When CaMnF₆ (R-3) (-3% [0001] uniaxial strain) is calculated with PBEsol+DMFT, the highest long-lived on-site d-electron moment in the paramagnetic (PM) phase is 2.943 Bohr magnetons and the max. d-shell μ_inst is 3.091 Bohr magnetons.
When Ta2WMoP4 (P-6m2) is calculated with PBEsol+DMFT, the highest long-lived on-site d-electron moment in the paramagnetic (PM) phase is 0.092 Bohr magnetons, the max. d-shell μ_inst is 1.736 Bohr magnetons and the quasiparticle mass enhancement 1/Z is 1.032.
When Fe₂CoPd₂Ni (P4mm) is calculated with PBEsol+DMFT, the highest long-lived on-site d-electron moment in the paramagnetic (PM) phase is 2.750 Bohr magnetons and the max. d-shell μ_inst is 2.907 Bohr magnetons.
When CoPt₂Pd₂ (I4mm) (in the unit cell of CoPt₂Ni₂) is calculated with PBEsol+DMFT, the highest long-lived on-site d-electron moment in the paramagnetic (PM) phase is 1.098 Bohr magnetons, the max. d-shell μ_inst is 1.706 Bohr magnetons and the quasiparticle mass enhancement 1/Z is 1.937.
We ran PBEsol+DMFT on ZrVN₂ (Pmma) and found that its highest long-lived on-site d-electron moment in the paramagnetic (PM) phase is 0.749 Bohr magnetons, its max. d-shell μ_inst is 1.861 Bohr magnetons and its quasiparticle mass enhancement 1/Z is 1.945.
When BaNiZnCl₆ (P312) is calculated with PBEsol+DMFT, the highest long-lived on-site d-electron moment in the paramagnetic (PM) phase is 1.880 Bohr magnetons and the max. d-shell μ_inst is 1.912 Bohr magnetons.
We ran PBEsol+DMFT on CrB-type NbB (Cmcm) and found that its highest long-lived on-site d-electron moment in the paramagnetic (PM) phase is 0.055 Bohr magnetons, its max. d-shell μ_inst is 1.683 Bohr magnetons and its quasiparticle mass enhancement 1/Z is 1.070.
When RhPt2 (Immm) is calculated with PBEsol+DMFT, the highest long-lived on-site d-electron moment in the paramagnetic (PM) phase is 0.250 Bohr magnetons, the max. d-shell μ_inst is 1.305 Bohr magnetons and the quasiparticle mass enhancement 1/Z is 1.135.
We ran PBEsol+DMFT on Ti₂S₃ (Immm) and found that its highest long-lived on-site d-electron moment in the paramagnetic (PM) phase is 0.184 Bohr magnetons, its max. d-shell μ_inst is 1.520 Bohr magnetons and its quasiparticle mass enhancement 1/Z is 1.277.
We ran PBEsol+DMFT on FePb2 (I4/mcm) and found that its highest long-lived on-site d-electron moment in the paramagnetic (PM) phase is 2.141 Bohr magnetons and its max. d-shell μ_inst is 2.495 Bohr magnetons.
When ordered VSe₀.₇₅S₁.₂₅ (Cm) is calculated with PBEsol+DMFT, the highest long-lived on-site d-electron moment in the paramagnetic (PM) phase is 0.624 Bohr magnetons, the max. d-shell μ_inst is 1.882 Bohr magnetons and the quasiparticle mass enhancement 1/Z is 1.532.
We ran PBEsol+DMFT on ZrRhNiCu (Pmmm) (+4.5% [001] uniaxial strain) and found that its highest long-lived on-site d-electron moment in the paramagnetic (PM) phase is 0.000 Bohr magnetons, its max. d-shell μ_inst is 1.180 Bohr magnetons and its quasiparticle mass enhancement 1/Z is 1.067.